Ba2BiTaO6 (R-3), +2% biaxial strain in the (0001) plane, other dimensions held by PET-OMAD-S (machine-learned potential) → strain energy per atom 11.37 meV per atom, avg. in-plane stress (+ = tension) 5.572 GPa
ordered Zr0.25Ti0.75WSi2 (Pm, no. 6), -0.75% uniaxial strain along [100] by MACE-MPA-0 (machine-learned potential) (remark: doubtful: it relaxed to a cell whose proportions differ from the given one's by over 8%) → strain energy per atom 0.328 meV per atom, σ (uniaxial, tension positive) -0.973 GPa